| Formula | Case | Functional | Remark | Result |
|---|---|---|---|---|
| amorphous SiO<sub>2</sub> with 4.1×10¹⁴ OH/cm² | reaction O-[C4H12NSi]* + TiCl4 → O-TiCl3* + [C4H12NSi]Cl at a full inhibitor layer of bis(dimethylamino)dimethylsilane (bound by SiMe2(NMe2)2 + H* → SiC4H12N* + C2H7N; 2.1 per nm²), 1.45 nm² supercell, gas pressure 10 Pa | transition-state theory on rev-vdW-DF2//r2SCAN+rVV10 | not checked against measurements; one patch of a glass that a learned potential made; the slab has a lower form; with estimated vibrations | log10 of the site-normalized net reaction rate in s⁻¹ at 150 °C, with competing channels neglected -14.9; log10 of the site-normalized net reaction rate in s⁻¹ at 250 °C, with competing channels neglected -12.1; log10 of the site-normalized net reaction rate in s⁻¹ at 350 °C, with competing channels neglected -10.2 |
| amorphous Si<sub>3</sub>N<sub>4</sub> with surface densities of 4.3 NH<sub>2</sub> and 4.3 NH per nm² | reaction C5HF6O2* + H2 → Hhfac + H* at a full inhibitor layer of hexafluoroacetylacetone (enol) (bound by Hhfac + NH2* → C5HO2F6* + NH3; 1.7 per nm²), 1.16 nm² supercell, gas pressure 10 Pa | transition-state theory on ωB97M-V//r2SCAN+rVV10 | r2SCAN+rVV10 missed its lab check on layers' densities and losses; its edge-sharing tetrahedra may be unusually reactive; one patch of a glass that a learned potential made; the slab has a lower form | log10 of the site-normalized net reaction rate in s⁻¹ at 150 °C, with competing channels neglected -25.4; log10 of the site-normalized net reaction rate in s⁻¹ at 250 °C, with competing channels neglected -20.2; log10 of the site-normalized net reaction rate in s⁻¹ at 350 °C, with competing channels neglected -16.7; log10 of the site-normalized net reaction rate in s⁻¹ at 450 °C, with competing channels neglected -14.1 |